According to GGA-PBEsol, Mn3Cr5Fe3Si5 [R3m] (-1.5% biaxial strain in the (0001) plane) (remark: doubtful) has a total magnetic moment per atom of 0.03 Bohr magnetons per atom.
According to LDA, CaCrCoC2 [I-4m2] has an electronic DOS in a window of about ±0.2 eV centered on the Fermi energy of 0.857 states/eV per atom and a largest on-site spin moment of 0.002 μB.
At the HSE03 level, WC2 [R-3m] (lattice parameters set to WB2 values) shows a computed energy gap of 0.00 eV.
According to GGA-PBEsol, A15 V3Si [Pm-3n] has an electronic DOS in a window of about ±0.2 eV centered on the Fermi energy of 1.528 states/eV per atom, a C11 of 265.3 GPa, a C12 of 177.1 GPa and a C44 of 55.51 GPa. Measurements on it find a C11 of 287.3 GPa (A15, single crystal, 298 K), a C12 of 120.9 GPa (A15, single crystal, 298 K) and a C44 of 81 GPa (A15).
At the SevenNet-l3i5 (machine-learned potential) level, CdBe2ZnS4 [P3m1] shows a bulk modulus B of 75 GPa.
According to HSE06+D3, C7H4F2Se [P21/m] (at 1 GPa) has a maximum first-shell Se–neighbour separation r_max of 1.813 Å and a ΔV/V of -9.666 %.
According to GGA-PBEsol, Mg3Zn3S4Te2 [P3m1] (remark: without LO-TO splitting) has a highest Γ-point phonon frequency of 388 cm-1.
According to GGA-PBEsol, Co4Pd3Ni2 [C2/m] (remark: without LO-TO splitting) has a highest Γ-point phonon frequency of 262 cm-1.
According to rev-vdW-DF2, As4Se3 [R-3m] has an E_f of -0.09 eV/atom.
At the HSE12 level, BAsH5Br [Cmc21] shows a computed minimum direct band gap of 6.433 eV and a median optical transition energy E_med of 10.12 eV.
At the GGA-PBEsol level, ZrNi2Si2 [I4/mmm] ((100) in-plane biaxial strain of +1%) shows an electronic DOS in a window of about ±0.2 eV centered on the Fermi energy of 0.613 states/eV per atom, a strain energy of 2.552 meV atom⁻¹ and an average in-plane stress (tensile positive) of 2.977 GPa.
According to EV93, Al6Se5S [P3m1] (+3% biaxial strain in the (0001) plane) has a computed energy gap of 1.57 eV.